Formula & Space group & System & Functional & Remark & Result \\
\hline
B2 Fe3 Ni1 & #42 & +2% (001) biaxial strain & r²SCAN & - & magnetic moment 1.17 μB per atom \\
Ag1 Au1 Ca2 & #225 & - & GGA-PBE & without LO-TO splitting & highest zone-center phonon 196 cm⁻¹ \\